DFT-r2SCAN run on tetragonal PbSnO₂Se (space group I4mm), P = 6 GPa finished: calculated E_gap = 0.00 eV
PET-OMat-S (machine-learned potential) run on orthorhombic CaGa (space group Cmcm) finished: formation energy per atom = -0.46 eV atom⁻¹
DFT-PBEsol run on trigonal InGaAlP₃ (space group P3m1) finished: unit-cell parameter a = 3.955 Å, length of lattice vector c = 9.704 Å, crystallographic density Dx = 3.845 g/cm³, average nearest-neighbour interatomic distance = 2.384 Å, shortest center-to-vertex distance in the P coordination polyhedron = 2.345 Å, largest P–ligand distance in the first coordination shell = 2.543 Å
DFT (LDA) run on GeSb2S4 (space group I-4m2) finished: formation energy per atom = -0.23 eV atom⁻¹
DFT-PBE run on tetragonal AlIn (space group P4/mmm) finished: B0 = 47 GPa
DFT-PBEsol run on scheelite-type barium tungsten oxide finished: formation energy per atom = -2.68 eV atom⁻¹ [experiment: formation enthalpy -2.942 eV/atom (298 K)]
PET-MAD-S 1.6 (machine-learned potential) run on Zn4WO7 (space group F-43m) (remark: without LO-TO splitting) finished: top zone-centre optical mode = 799 cm^-1
Tersoff (force field) run on B4 zinc monoxide, under uniaxial strain of -1% in the [1-100] direction finished: lowest zone-center optical phonon frequency (negative if imaginary) = 110.3 cm^-1